Simulation summary

| Formula | System | Theory | Remark | Result |
|---|---|---|---|---|
| Cr(CO)₆ on Ir(111) precovered with 0.25 ML O in fcc sites, (2×2) cell | coverage 0.98 per nm², reacted: split into CrC4O4 (on Ir), CO2 (with O from the surface, unbound) and CO (on Ir), 2 Cr-C bonds opened | rev-vdW-DF2 | not checked against measurements; other products may be lower | reactive chemisorption energy, gas-phase reference (negative = exothermic) -2.52 eV |
| a-In–Ga–Zn–O with cation ratio In:Ga:Zn = 4:2:3 | O atom (bonded to 3 In and 1 Ga; 3.00 Å from the defect) at an O vacancy (charge +2; the missing O was bonded to 2 In and 1 Ga; nearest metals In at 2.3 Å, In at 2.3 Å, Ga at 2.4 Å, Zn at 2.6 Å and Zn at 3.4 Å) | LAK on r2SCAN geometries | such values missed their lab check; a learned potential made the glass | electric quadrupole coupling constant C_Q of the O-17 nucleus 2.28 MHz |
| bond cleavage in (CH₃)₃CNH₂* yielding (CH₃)₃CNH* and H* on the Mo/N-terminated (001) facet of β-phase Mo₂N | - | rev-vdW-DF2 | - | d(N–H) at the transition state for the bond being cleaved 1.48 Å; magnitude of the imaginary vibrational wavenumber at the saddle point, slab kept rigid 1334 1/cm; net Bader charge of the adsorbate at the transition state -0.40 e; ΔE_ZPE‡ for the forward reaction -0.23 eV |
| conversion of adsorbed C5H4Et and one O adatom into the adsorbates cyclo[C(CHCH₃)CHCHCHCH] and OH on Rh(211) | - | harmonic transition-state theory on r2SCAN+rVV10//rev-vdW-DF2 | the same calculation in rev-vdW-DF2 missed its lab check on barriers; the slab's lower magnetic state isn't used | log10 of the site-normalized forward rate constant in s⁻¹ at unit coverages, 200 °C 2.1; log10 of the site-normalized forward rate constant in s⁻¹ at unit coverages, 300 °C 3.9; log10 of the site-normalized forward rate constant in s⁻¹ at unit coverages, 400 °C 5.2; log10 of the reverse rate constant in s⁻¹ at 300 °C, per site at unit coverages -1.5 |
| gaseous TaF3Cl | name: chlorotrifluorotantalum | CCSD(T)//ωB97X-D3(BJ) | not checked against measurements | vertical ionization potential 8.62 eV; adiabatic IE 7.49 eV; electron affinity (vertical) 1.11 eV; EA (adiabatic) 2.09 eV; vertical detachment energy of the anion 2.73 eV |
| acid dissociation [ZrCl(OH)(H₂O)₆]²⁺ ⇌ [ZrCl(OH)₂(H₂O)₃]⁺ + 2 H₂O + H⁺ in water | - | r2SCAN-D4/SMD//B3LYP-D4 with no outer waters and a literature proton hydration energy | the same calculation in ωB97M-V/SMD missed its lab check; the method's mean absolute error on like measurements is 4.0 log units | pKa value at 25 °C -5.1 |
| the reaction HfCl4* → HfCl3* + Cl* on Si-terminated HfSi(210) (axes b < c < a) | - | harmonic transition-state theory on optB88-vdW//rev-vdW-DF2 | the same calculation in rev-vdW-DF2 missed its lab check on barriers | log₁₀ of the forward rate constant kf (s⁻¹) at 200 °C 8.7; log₁₀ of the forward rate constant kf (s⁻¹) at 300 °C 9.4; log₁₀ of the forward rate constant kf (s⁻¹) at 400 °C 9.8; log10 of the reverse rate constant in s⁻¹ at 300 °C, per site at unit coverages 8.8; log10 of the fraction of gas-phase collisions with the surface that lead to reaction at 300 °C 0.0 |
| Ne–Xe pair (neutral atoms, isolated) | lowest potential curve found, separated-atom asymptote set to zero | scalar-relativistic PBE0 | the same calculation in r2SCAN missed its lab check on noble gases' repulsion below 80 eV | two-body interaction energy at 0.5 Å separation 1049.2 eV; two-body interaction energy at 0.6 Å separation 612.1 eV; two-body interaction energy at 0.7 Å separation 382.8 eV; two-body interaction energy at 0.8 Å separation 241.0 eV; two-body interaction energy at 0.9 Å separation 150.6 eV; two-body interaction energy at 1 Å separation 95.45 eV |
| amorphous In-Zn oxide (In:Zn = 2:1) | O atom (bonded to 4 In; 3.84 Å from the defect) at an O vacancy (charge +2; the missing O was bonded to 3 In and 1 Zn; nearest metals Zn at 1.9 Å, In at 2.3 Å, In at 2.6 Å, In at 2.7 Å and In at 3.2 Å) | HSE06 on r2SCAN geometries | such values missed their lab check; a learned potential made the glass | electric quadrupole coupling constant C_Q of the O-17 nucleus -1.79 MHz |
| tetragonal P42/nmc HfO₂ with Al substituting 6.25% of the cation sites and charge-compensating vacancies on 1.56% of the O sites | epitaxially strained to the (001) plane of the polar phase at +2% biaxial strain, in its own lowest-energy orientation, single Hf₃₀Al₂O₆₃ SQS | r2SCAN+rVV10 | the tetragonal cell is distorted, and is tetragonal only on average | volume per cation 33.92 Å3; mean in-plane stress (tensile positive) 7.0 GPa |
| clean Co(0001) | reaction Ru(tmm)(CO)3 → C7H5O3Ru* + H* (by C-H scission; Ru(tmm)(CO)3 = tricarbonyl(trimethylenemethane)ruthenium), 0.84 nm² surface unit cell | rev-vdW-DF2//r2SCAN+rVV10 | r2SCAN+rVV10 missed its lab check on barriers | ΔETS (vs. separated reactants) -2.19 eV |
| e + TaO₂F → O + TaOF+ + 2e (dissociative ionization, gas phase) | - | ωB97M-V//ωB97X-D3(BJ) | not checked against measurements | 0 K thermochemical threshold energy 14.89 eV |
| gaseous TaCl4(StBu)⁺ | doublet, cation of: (tert-butanethiolato)tetrachlorotantalum | ωB97X-D3(BJ) | - | shortest Ta–Cl bond length (central atom to ligand) 2.208 Å; max. central atom-ligand distance d(Ta-Cl) 2.291 Å; internuclear separation R(Ta–S) 2.509 Å; smallest angle subtended at tantalum by two bonded chlorine atoms 96 °; largest angle subtended at Ta by two Cl atoms 152 °; θ_min(Cl–Ta–S) 77 ° |
| strontium-doped ZrO₂ in the polar Pca2_1 phase, Sr on 3.12% of cation sites with compensating V_O on 1.56% of O sites | Zr₃₁SrO₆₃ SQS (one configuration), (111) film, in-plane strain -3% biaxial, single domain, long axis labelled 1, polarization axis labelled 3 with its sense taken from the fluorite parent | DFT (PBEsol) | not checked against measurements | stiffness coefficient C44 80 GPa; stiffness coefficient C55 84 GPa; stiffness coefficient C66 114 GPa |
| reaction Co(NO)* → Co* + NO* on Si-terminated CoSi2(111) precovered with 2.7 Co per nm² | 1.12 nm² surface supercell | RPBE//rev-vdW-DF2 | this method puts whole depositions too far uphill; the program warned about an electronic state | surface reaction energy ΔE, each adsorbate in its own cell -0.08 eV |
| baddeleyite-type HfO₂ | Crᵢ defect | DFT (r2SCAN) | this charge state isn't settled | nearest-neighbour Cr–O distance, charge state -1 2.02 Å |